Computed values

compound  space group  case  functional  bulk elastic modulus [GPa]  experimental value
Ta3Hf4  I4/mmm  -  MACE-MPA-0 (machine-learned potential)  126  -
intermetallic Ti3W2Rh  I4/mmm  I4/mmm ordering, 67% unlike pairs  PET-MAD-S 1.6 (machine-learned potential)  180  -
C7H4I2Se  P21/m  -  r2SCAN+D3(BJ)  12  -
YNi3B2 (yttrium nickel boride)  P6/mmm  lattice parameters set to YRh3B2 values  SevenNet-0 (machine-learned potential)  96  -
Sn2HgZnS4 (tin mercury zinc sulfide)  Cm  -  MACE-MPA-0 (machine-learned potential)  41  -
AgCuInTe3 (silver copper indium telluride)  Cm  -  MACE-MPA-0 (machine-learned potential)  39  -
zinc-blende GaN  -  -  SevenNet-0 (machine-learned potential)  183  GaN (wurtzite, P63mc): bulk modulus = 195 GPa
intermetallic Nb3Au  Pm-3n  -  DFT (PBEsol)  201  -
VCr2MgB4 (vanadium chromium magnesium boride)  Pmmm  -  DFT (PBEsol)  199  -
Au8Cd3  C2/m  -  r2SCAN meta-GGA  129  -
intermetallic Cu7Ag2  P-31m  -  MACE-MPA-0 (machine-learned potential)  118  -
intermetallic Cu7Pd2  P-31m  -  EAM (force field)  128  -